First-principles data

Ti2GaC MAX phase, molybdenum on the titanium site (MoTi), 1 of 16 replaced
functional: r2SCAN+SOC
substitution energy: 0.84 eV

Sc2Te3(100) (Fddd, #70), 4.1 Å slab
functional: r²SCAN
surface energy: 0.57 J/m2

SnS2, antimony on the sulfur site (SbS) in a sheet, 1 of 24 replaced
functional: LDA
calculated widest gap near the Fermi level: 0.721 eV
calculated gap between filled and empty levels: 0.000 eV

Nb3VGa2C2 (P3m1), Ge substituting for Ga (next to 6 Ga, 3 Nb and 3 V), 1 in 8
functional: HSE06
substitution energy: 0.06 eV

LuCuO3(100) (Pnma, #62), 9.1 Å slab
functional: HSE12s+SOC
calculated band gap: 2.10 eV

Zr2PdNiCu2Ga2 (P-4m2, #115), neutral missing copper atom (VCu) (14-fold site), 32 atoms per supercell
functional: GAM
density of states within about 0.4 eV of the Fermi level: 0.456 states/eV per atom

RuNi4Al5(110) (P4/m, #83), 13.6 Å slab
functional: PBEsol
density of states within about 0.2 eV of the Fermi level: 0.461 states/eV per atom

Au4In2Sb(10-11) (R-3m, #166), 15.6 Å slab
functional: WC
density of states within about 0.2 eV of the Fermi level: 0.393 states/eV per atom